First-principles data

Rh2Te2IBr (Cm), at 300 K / r2SCAN+rVV10 / κ-weighted median phonon group velocity for transport along the least conductive direction 0.61 km s⁻¹ / median τ of heat-carrying phonons along the direction of lowest κ 28 ps
InCo4CuSe8 (F-43m) / r2SCAN / specific heat at constant volume at 298 K 0.309 J/(g K)
TiK2S3 (C2/c) / r2SCAN+rVV10 / max. phonon frequency 501 cm^-1 / highest zone-center longitudinal optical phonon frequency 501 cm^-1 / centroid of the phonon DOS 187 cm^-1 / Debye temperature from the mean lattice vibrational frequency 358 K / width of the widest forbidden frequency range between phonon bands 25 cm^-1 / vibrational zero-point energy 34.7 meV atom⁻¹
WNiDyNaO6 (P21), 600 K / r2SCAN+U / frequency at which the normalised accumulated lattice thermal conductivity reaches 50% 50 cm^-1 / frequency at which the normalised accumulated lattice thermal conductivity reaches 90% 162 cm^-1